negatively charged NV center in diamond at a strain of (−1%, −1%, 0%) and a ¹³C abundance of 2.4%
functional: r2SCAN hyperfine tensors
nuclear memories per centre: 0.940